Computed values

PET-OMAD-S (machine-learned potential) gives a neutral vacancy on the magnesium sublattice (site 2 of 2) in Mg$_{3}$Au$_{12}$In intermetallic [P4/mmm] (32-atom cell, from the pure elements) a ΔE$_{f}$ of 2.0 eV. DFT (r2SCAN) gives BaIn$_{6}$AlGa intermetallic [P4mm] a calculated E$_{g}$ of 0.0 eV. DFT (PBEsol) gives CaTi$_{2}$Ir$_{3}$ intermetallic [P4/mmm] a bulk modulus K of 156 GPa. DFT (PBEsol) predicts that a neutral tungsten-on-iridium antisite defect (next to 12 Ir) in WIr$_{7}$ intermetallic [Fm$\bar{3}$m] (32-atom cell) has a N(E) within ~0.4 eV of E$_{F}$ of 0.742 states/eV per atom. SOGGA gives SbTeS [P$\bar{1}$] a Hill shear modulus of 12.26 GPa, a Hill-averaged Young's modulus of 31.49 GPa, a Poisson's ratio ν$_{H}$ in the Hill approximation of 0.284, a polycrystalline longitudinal elastic wave velocity v$_{l}$ of 2.655 km s⁻¹, a polycrystalline transverse sound velocity of 1.458 km s⁻¹ and a Debye temperature from elastic wave velocities of 161.3 K. HSEsol+SOC gives Y2LuScO6 [P-6m2] a calculated E$_{g}$ (direct) of 4.862 eV and a hole effective mass (harmonic mean over directions) of 0.941 m₀. DFT-LDA gives In$_{7}$Ag intermetallic [P$\bar{6}$m2] (remark: doubtful: the cell and its end members may not have kept one structure) a mixing enthalpy (reference states: Ag and In, both in space group P63/mmc) of 46.79 meV/atom. hybrid DFT (HSE06) gives Sc$_{2}$Co$_{3}$In intermetallic [P6$_{3}$/mmc] (remark: doubtful: it relaxed to a cell whose proportions differ from the given one's by over 8%) a N(E) within ~0.4 eV of E$_{F}$ of 0.416 states/eV per atom, a spin polarisation of the electronic states near the Fermi level of -18.70 % and a highest spin magnetic moment among all atomic sites of 1.988 Bohr magnetons. PBEsol+D3(BJ) gives CsTlTeSe2 [C2/m] (remark: doubtful: it includes the strain energy of another functional's geometry) a ΔH$_{f}$ of -0.5 eV per atom. hybrid DFT (HSE06) gives the (110) surface plane of Y$_{5}$NiAu$_{4}$ intermetallic [P4/mmm] (9.9 Å film) a N(E) within ~0.2 eV of E$_{F}$ of 0.701 states/eV per atom. rev-vdW-DF2 gives a neutral vacancy on the rhodium sublattice in Zr$_{6}$RhSn intermetallic [Pm$\bar{3}$] (32-atom cell) a N(E) within ~0.4 eV of E$_{F}$ of 1.102 states/eV per atom. DFT (PBEsol) gives a silicon substitutional on aluminum in Ag$_{5}$Al intermetallic [Pmmn] (1 in 4) a N(E) within ~0.4 eV of E$_{F}$ of 0.291 states/eV per atom. DFT (r2SCAN) gives the (110) surface plane of Pt$_{5}$PdCu$_{4}$ intermetallic [P4/mmm] (3.9 Å film) a work function Φ of 5.4 eV. hybrid DFT (HSE06) gives a neutral Al vacancy in Ba2AlTe4 [P21/m] (28-atom cell, from the pure elements) (remark: doubtful: it includes the strain energy of another functional's geometry) a ΔE$_{f}$ of 4.2 eV. optPBE-vdW gives the (010) surface plane of magnesium tantalum nitride Mg$_{2}$TaN$_{3}$ [C2/m] (13.9 Å film) a VBM depth below vacuum of 4.7 eV. PET-OMat-S (machine-learned potential) gives an aluminum substitutional on iron (site 1 of 4) in Fe$_{9}$CoPt$_{2}$ intermetallic [P4/mmm] (1 in 18) a substitution energy of -1.2 eV.